Calculated properties

compound & space group & system & method & remark & substitution energy E$_{sub}$ [eV] \\
\hline
PdTl$_2$F$_6$ & P$\bar{3}$m1 & lead substitutional on thallium, substitution level 1/6 & PET-OMat-S (machine-learned potential) & - & -1.1 \\
MgB$_7$ (magnesium heptaboride) & C2/m & antimony substitutional on magnesium (12-fold site), substitution level 1/8 & PBEsol & - & 6.5 \\
CdHg$_3$STe$_3$ & Amm2 & chlorine substitutional on sulfur, substitution level 1/4 & HSE06 & - & -0.1 \\
Mg3HfIn4 & C2/m & Zn substituting for Mg (next to 4 Hf and 8 In), 1 in 12 & PBEsol & - & 0.1 \\
A15 Ta$_3$Sn & - & arsenic substitutional on tin, substitution level 1/8 & TM & doubtful: it includes the strain energy of another functional's geometry & -0.3 \\
B2 PdAl & Pm-3m & W substituting for Pd, 1 in 16 & PBEsol & doubtful & 2.3 \\
HfNbTi$_3$C$_5$ & R3m & tungsten substitutional on titanium (site 3 of 3), substitution level 1/12 & MS1 & doubtful: it includes the strain energy of another functional's geometry & 2.0 \\
In$_2$Ga$_5$P$_4$As$_3$ & Cm & zinc substitutional on gallium (site 2 of 5), substitution level 1/10 & PBEsol & - & 0.7 \\
In2Ge2O7 & Fd-3m & Rh substituting for In, 1 in 8 & r2SCAN & - & 3.8 \\
ScAs$_3$S$_6$ & P2$_1$/m & silicon substitutional on arsenic (site 3 of 3), substitution level 1/12 & optB88-vdW & doubtful: it includes the strain energy of another functional's geometry & -0.2 \\
Sr$_2$SnI$_6$ & R$\bar{3}$m & indium substitutional on tin, substitution level 1/4 & LDA & doubtful: it includes the strain energy of another functional's geometry & 0.4 \\
Mo$_2$V$_2$S$_5$Te$_3$ & Cm & antimony substitutional on tellurium (site 3 of 3), substitution level 1/6 & vdW-DF2 & doubtful: it includes the strain energy of another functional's geometry & 0.4 \\